Simulation summary

| formula | space group | case | functional | remark | result |
|---|---|---|---|---|---|
| wurtzite GaN | - | silicon-vacancy pair (Si_Ga–Vac_N), μ_tot(q = +3) = 1 μB, μ_tot(q = +2) = 0 μB, q = +2 in a metastable atomic configuration | HSE06 | one charge is never the lowest (negative U); the pair isn't bound at some charges; such barriers missed their lab check, and real ones can be far lower | nonradiative electron capture barrier in the Marcus approximation, charge state +3 before capture 0.89 eV; classical hole trapping barrier from configuration-coordinate potential energy curves, defect charge +2 before capture 0.07 eV; Marcus barrier for valence-band hole capture by the +2 charge state 0.07 eV |
| HfO2 | Pca21 | vacancy of O, on the O site with 4 Hf neighbours at a mean 2.18 Å, net spin 0 μB at charge 0 and 1 μB at charge -1 | DD-r2SCAN | such barriers missed their lab check, and real ones can be far lower | nonradiative electron capture barrier in the Marcus approximation, charge state 0 before capture 0.02 eV |